[r²SCAN + T-matrix and Boltzmann transport] monoclinic ZrO₂ in P2₁/c, No. 14, Feᵢ, charge state +3, 3 unpaired electrons, free-carrier scattering neglected, defect concentration 1 × 10²⁰ cm⁻³, T = 300 K, RTA (remark: this method missed its lab check on dopants that give free carriers; the defect's scattering is probably a little low; leaves out scattering by the defect's spin or reorientation; the host's anharmonic force constants fit less well than usual): frequency at which the cumulative κ_L reaches 50% of its total = 2.7 THz, phonon mean free path Λ corresponding to a normalized cumulative thermal conductivity of 50% = 24 nm
[PBEsol (partly with r²SCAN force constants) + T-matrix and Boltzmann transport] cubic ZnTe, Mg_Zn, neutral defects, 1 × 10²⁰ cm⁻³, 300 K, RTA (remark: the same calculation in r2SCAN missed its lab check; the change in the bonds probably reaches beyond the atoms calculated): frequency at which the cumulative κ_L reaches 50% of its total = 0.90 THz, phonon mean free path Λ corresponding to a normalized cumulative thermal conductivity of 50% = 490 nm
[r²SCAN + T-matrix and Boltzmann transport] wurtzite GaN, Si_N, 1 × 10²⁰ cm⁻³ neutral defects, each with 1 unpaired spin, at 300 K within the RTA (remark: this method missed its lab check; leaves out scattering by the defect's spin or reorientation; the change in the bonds probably reaches beyond the atoms calculated): frequency at which the cumulative κ_L reaches 50% of its total = 2.4 THz, phonon mean free path Λ corresponding to a normalized cumulative thermal conductivity of 50% = 170 nm
[PBEsol (partly with r²SCAN force constants) + T-matrix and Boltzmann transport] wurtzite AlN, Asᵢ, 1 × 10²⁰ cm⁻³ neutral defects, each with 1 unpaired spin, at 300 K within the RTA (remark: the same calculation in r2SCAN missed its lab check; leaves out scattering by the defect's spin or reorientation): frequency at which the cumulative κ_L reaches 50% of its total = 4.7 THz, phonon mean free path Λ corresponding to a normalized cumulative thermal conductivity of 50% = 76 nm
[HSE06 (partly with r²SCAN force constants) + T-matrix and Boltzmann transport] monoclinic Ga₂O₃, Ce_Ga, Ga_oct site, q = +1, 1×10²⁰ defects cm⁻³, T = 300 K, RTA without phonon-electron scattering (remark: the same calculation in r2SCAN missed its lab check on dopants that give free carriers; the defect's scattering is probably a little low): frequency at which the cumulative κ_L reaches 50% of its total = 2.2 THz, phonon mean free path Λ corresponding to a normalized cumulative thermal conductivity of 50% = 44 nm
[HSE06 (partly with r²SCAN force constants) + T-matrix and Boltzmann transport] zinc-blende GaP, Cl_P, 1 x 10^20 uncharged defects per cm³ at 300 K, chlorine relaxed away from the ideal site, within the RTA (remark: the same calculation in r2SCAN missed its lab check; rough, as an atom is too loosely held to be harmonic): frequency at which the cumulative κ_L reaches 50% of its total = 1.0 THz, phonon mean free path Λ corresponding to a normalized cumulative thermal conductivity of 50% = 510 nm
[r²SCAN + T-matrix and Boltzmann transport] cubic ZnSe, Ga_Zn, defects of charge +1 at 1×10²⁰ cm⁻³, 300 K, single-mode relaxation time approximation, no scattering by free electrons or holes (remark: this method missed its lab check on dopants that give free carriers; the defect's scattering is probably a little low): frequency at which the cumulative κ_L reaches 50% of its total = 1.4 THz, phonon mean free path Λ corresponding to a normalized cumulative thermal conductivity of 50% = 120 nm
[HSE06 (partly with r²SCAN force constants) + T-matrix and Boltzmann transport] wurtzite BeO in P63mc, interstitial B, charge +3, no free-carrier scattering, 1e20 defects/cm³, 300 K, relaxation-time approximation (remark: the same calculation in r2SCAN missed its lab check on dopants that give free carriers; the defect's scattering is probably a little low): frequency at which the cumulative κ_L reaches 50% of its total = 6.4 THz, phonon mean free path Λ corresponding to a normalized cumulative thermal conductivity of 50% = 65 nm